DFT results

PBE gives a neutral Ni-on-Cu antisite in Ni2CuAl3 in Cmmm (24-atom cell) a density of states within about 0.4 eV of the Fermi energy of 0.335 states/eV per atom. r²SCAN+rVV10 predicts that the neutral point defect V(Te) (next to 3 Cd and 1 Mg) in MgCdTe2 in R3m, No. 160 (28-atom cell, from the pure elements) (remark: doubtful: it includes the strain energy of another functional's geometry) has a ΔE_f of 2.9 eV.